Within DFT-HSE06, ZnCd3TeSe3 (space group R3m, no. 160) (remark: doubtful: it includes the strain energy of another functional's geometry) is found to have a mixing enthalpy with respect to P-43m ZnCd3Te4 and P-43m ZnCd3Se4 of 13.05 meV atom⁻¹.